DFT results

tetragonal CaAg2O4 [I41/a] | r²SCAN | formation enthalpy: -1.16 eV/atom